Calculated properties

We ran ωB97M-V//r²SCAN+rVV10 on the ligand transfer O* + SOCl2 → O-SOCl* + Cl*, which hands Cl to a top W atom (originally bonded to 5 O) on clean (001)-oriented slab of monoclinic WO₃ (1.08 nm² slab cell) (remark: not checked against measurements) and found that its intrinsic barrier from the adsorbed state is 1.05 eV, its ΔE_TS (relative to the separated reactants) is 0.07 eV and its max_(i<j) (E_j − E_i) along the reaction path is 1.05 eV.
When a substitutional Si atom in Zr [P6₃/mmc, No. 194] is calculated with optB86b-vdW on r²SCAN geometries (remark: not checked against measurements), the solution energy of Si relative to bulk Si is -1.07 eV.